Calculated properties

r2SCAN run on diffusion of the Si vacancy along the (103)[010] symmetric tilt grain boundary in C11b WSi2 (remark: not checked against measurements) finished: segregation energy from the same defect in bulk WSi2 (negative if bound) = -1.71 eV